Compound & Case & Functional & Remark & Result \\
\hline
amorphous SiO2 with 4.1 OH per nm² & reaction O-[C5H10F3Si]* + MoO2Cl2 → O-MoOCl2(O[C5H10F3Si])* at a full inhibitor layer of (dimethylamino)dimethyl(3,3,3-trifluoropropyl)silane (bound by SiMe2(C2H4CF3)(NMe2) + H* → SiC5H10F3* + C2H7N; 2.1 per nm²), less one molecule per cell,, 1.45 nm² cell & rev-vdW-DF2//r²SCAN+rVV10 & not checked against measurements; one patch of a glass that a learned potential made; the slab has a lower form & transition-state energy referenced to the reactants at infinite separation 1.03 eV; E_TS − E_IS, with the adsorbed state as initial state (IS) 1.65 eV; final-state energy with products adsorbed, relative to reactants at infinite separation -0.43 eV \\
bare TiN(100) & MoCl5 adsorbed on a full inhibitor layer of 1,3-diisopropylimidazol-2-ylidene (bound by IiPr → C9H15N2* + ½ H2; 1.7 per nm²), less one molecule per cell,, 1.78 nm² cell & r²SCAN+rVV10 & not checked against measurements; its electronic state is in doubt & E_ads of the molecule (negative = bound) -6.72 eV \\
amorphous HfO2 with 6.7 OH per nm², carrying the product of O-H* + MoO2Br2 → O-MoO2Br* + HBr & H2 adsorbed, 1.19 nm² cell & optB88-vdW//r²SCAN+rVV10 & not checked against measurements; one patch of a glass that a learned potential made & E_ads of the molecule (negative = bound) -0.15 eV \\
pristine W(110) & triethylaluminium adsorbed on a full inhibitor layer of aniline (bound by aniline → C6H6N* + ½ H2; 2.7 per nm²), less one molecule per cell,, simulation cell cross-section 1.48 nm² & r²SCAN+rVV10 & not checked against measurements & E_ads of the molecule (negative = bound) -2.11 eV \\